DFT results

Task: estimate the r2SCAN result for double perovskite Mn3TeO6.
Answer: density 5.75 g/cm³, energy above competing phases 147 meV/atom and cohesive energy 4.56 eV/atom
In experiments on Mn3TeO6 (Mg3TeO6 type, R-3), the density is 5.19 g/cm³ (pycnometry).

Task: estimate the r2SCAN result for inverse perovskite LiBaH3.
Answer: density 3.83 g/cm³, energy above competing phases -58 meV/atom and cohesive energy 2.75 eV/atom
In the lab, it shows a density of 3.756 g/cm³ (perovskite, X-ray powder diffraction).

Q: What does r2SCAN+rVV10 give for LuAgTe2 [P3m1]?
A: The density is 7.36 g/cm³ and the cohesive energy is 4.15 eV/atom.
Experimentally, LuAgTe2 (P3m1) has a density of 8.06 g/cm³ (trigonal, CuScS2 type, X-ray).

Task: estimate the r2SCAN result for Ge4P3H7 [R3].
Answer: density 2.55 g/cm³, energy above competing phases 84 meV/atom and cohesive energy 2.94 eV/atom

Q: What does r2SCAN give for K3As11 [C2]?
A: The density is 3.24 g/cm³, the energy above competing phases is 39 meV/atom and the cohesive energy is 2.75 eV/atom.

Task: estimate the r2SCAN+U result for MnAsO4 [C2/c].
Answer: density 4.80 g/cm³ and energy above competing phases 66 meV/atom

Q: What does r2SCAN give for NaFeF4 [P2_1/c]?
A: The density is 3.36 g/cm³, the energy above competing phases is -6 meV/atom and the cohesive energy is 4.32 eV/atom.
Measurements on NaFeF4 (NaNbO2F2 type, P21/c) find a density of 3.28 g/cm³ (single crystal, measured density).

Q: What does r2SCAN give for La4NiPbSb3 [Immm]?
A: The density is 6.83 g/cm³, the energy above competing phases is 56 meV/atom, the cohesive energy is 4.58 eV/atom and the states at Fermi level is 0.30 per eV per atom.

Q: What does r2SCAN+rVV10 give for RbTlO [C2/m]?
A: The density is 6.82 g/cm³, the energy above competing phases is -104 meV/atom and the cohesive energy is 3.12 eV/atom.

Task: estimate the r2SCAN result for NaMgF3 [P2_13].
Answer: density 2.93 g/cm³, energy above competing phases 62 meV/atom and cohesive energy 4.54 eV/atom
Experimentally, NaMgF3 (neighborite, perovskite type, Pcmn, Pnma) has a density of 3.058 g/cm³ (X-ray density).

Q: What does PBE give for Ni2Ga3Bi2 [R-3m]?
A: The density is 8.29 g/cm³, the energy above competing phases is 89 meV/atom, the cohesive energy is 3.41 eV/atom and the states at Fermi level is 0.39 per eV per atom.

Q: What does r2SCAN+rVV10 give for Na2W4O13 [Cm]?
A: The density is 6.34 g/cm³, the energy above competing phases is 31 meV/atom and the cohesive energy is 6.15 eV/atom.

Q: What does PBEsol give for BaAg2O2 [I4_1/amd]?
A: The density is 7.10 g/cm³.

Task: estimate the r2SCAN result for Hg3O(SO4) [Cm] (no spin).
Answer: density 7.62 g/cm³ and cohesive energy 2.91 eV/atom

Q: What does PBEsol give for Ba2ClF3 [P4/nmm]?
A: The density is 4.86 g/cm³.

Task: estimate the r2SCAN+rVV10 result for LiAlC [P63mc].
Answer: density 2.60 g/cm³, energy above competing phases 167 meV/atom and cohesive energy 4.43 eV/atom

Task: estimate the r2SCAN+rVV10 result for Rb3BiSe3 [P2_13].
Answer: density 4.55 g/cm³, energy above competing phases -55 meV/atom and cohesive energy 3.00 eV/atom

Task: estimate the PBE result for NaSb [P21/c].
Answer: density 3.94 g/cm³, energy above competing phases -20 meV/atom and cohesive energy 2.22 eV/atom
In the lab, NaSb (P21/c) shows a density of 4.03 g/cm³ (monoclinic, calculated from crystal structure).

Task: estimate the r2SCAN+U result for LiMn2OF3 [I4mm].
Answer: density 3.97 g/cm³

Q: What does r2SCAN give for VFe3 [P42/mnm]?
A: The density is 7.50 g/cm³, the energy above competing phases is 7 meV/atom, the cohesive energy is 4.77 eV/atom and the states at Fermi level is 0.36 per eV per atom.

Task: estimate the r2SCAN result for TaVC2 [R-3m].
Answer: density 10.52 g/cm³ and states at Fermi level 0.38 per eV per atom

Task: estimate the PBE+U result for LiFe2OF5 [Cm].
Answer: density 3.36 g/cm³

Q: What does r2SCAN give for AgAu2Zn [Pmmn]?
A: The density is 14.23 g/cm³, the cohesive energy is 2.93 eV/atom and the states at Fermi level is 0.266 per eV per atom.

Q: What does r2SCAN give for hexagonal YPdAl [P-62m]?
A: The density is 6.19 g/cm³, the energy above competing phases is 16 meV/atom, the cohesive energy is 4.84 eV/atom and the states at Fermi level is 0.66 per eV per atom.

Task: estimate the r2SCAN+rVV10 result for La2NiMnO6 [P6_3/mmc].
Answer: density 6.61 g/cm³, energy above competing phases 493 meV/atom, cohesive energy 5.81 eV/atom and states at Fermi level 0.11 per eV per atom

Q: What does r2SCAN+rVV10 give for AgCuGa2Te2Se2 [C2]?
A: The density is 5.86 g/cm³, the energy above competing phases is 34 meV/atom and the cohesive energy is 3.37 eV/atom.

Q: What does r2SCAN give for NaGaH4 [Cmcm]?
A: The density is 2.06 g/cm³, the energy above competing phases is -17 meV/atom and the cohesive energy is 2.37 eV/atom.

Q: What does PBE give for AgO [P4/mmm]?
A: The density is 7.65 g/cm³, the energy above competing phases is 279 meV/atom, the cohesive energy is 2.64 eV/atom and the states at Fermi level is 0.76 per eV per atom.
Experiment gives AgO (P21/c) a density of 7.4 g/cm³ (pycnometer).

Q: What does r2SCAN give for rock-salt LuTe [Fm-3m]?
A: The density is 9.21 g/cm³, the cohesive energy is 4.53 eV/atom and the states at Fermi level is 0.54 per eV per atom.

Q: What does r2SCAN give for YNiGaGe2 [Cmmm]?
A: The density is 6.70 g/cm³, the energy above competing phases is 20 meV/atom, the cohesive energy is 4.48 eV/atom and the states at Fermi level is 0.40 per eV per atom.

Task: estimate the r2SCAN result for GdB2C2 [P4/mbm].
Answer: density 6.44 g/cm³, energy above competing phases -69 meV/atom, cohesive energy 6.84 eV/atom and states at Fermi level 0.18 per eV per atom

Task: estimate the r2SCAN result for ScO(OH) [Cmc2_1].
Answer: density 3.04 g/cm³ and cohesive energy 5.82 eV/atom
When ScO(OH) (orthorhombic, Cmcm) is measured, the density is 3020 kg/m³.